DFT-PBEsol gives Zr2AuGa (P4/mmm) a theoretical band gap of 0.00 eV. DFT-HSE06 gives B4 magnesium selenide a theoretical band gap of 3.65 eV. In the lab, MgSe (zincblende, F-43m) shows a band gap of 4.0 eV. DFT-HSE06 predicts that cubic MgCdGa4O8 (No. 216) (in the unit cell of MgCdIn4O8) has a theoretical band gap of 2.71 eV. M08-HX gives tetragonal In4P2AsSb (No. 82) a theoretical band gap of 2.80 eV. PBEsol+SOC predicts that Hf2WRu (P4/mmm) has a theoretical band gap of 0.00 eV. PBE0 gives MgCN2 (R-3m) (+2% biaxial strain in the (11-20) plane, other dimensions held) a theoretical band gap of 5.64 eV. HISS predicts that Nb3Co2Cu (P-3m1) (+2% uniaxial strain along [11-20]) has a theoretical band gap of 0.00 eV. MS-PBEl predicts that tetragonal LaHfAs (No. 129) has a theoretical band gap of 0.00 eV. rVV10 gives monoclinic ThSe2Cl2 (No. 12) (ε_biax = -3% in the (001) plane) a theoretical band gap of 0.75 eV. mBEEF gives AuCrS2 (R-3m) (-2% biaxial strain in the (10-10) plane) a theoretical band gap of 1.14 eV. HISS+SOC predicts that Ga4AlN4As (I-4m2) has a theoretical band gap of 0.00 eV. DFT-r2SCAN predicts that tetragonal WMoGa (No. 107) has a theoretical band gap of 0.00 eV. HISS predicts that NbWRuCu (Pmm2) has a theoretical band gap of 0.00 eV. DD-RSH-CAM gives trigonal Ir4S3OCl4 (No. 156) a theoretical band gap of 2.76 eV. DSH predicts that cubic K2TaBiO6 (No. 225) has a theoretical band gap of 2.81 eV. DD-RSH-CAM predicts that monoclinic Zn2Si2PAs3 (No. 5) (ε_biax = +2% in the (001) plane) has a theoretical band gap of 1.72 eV.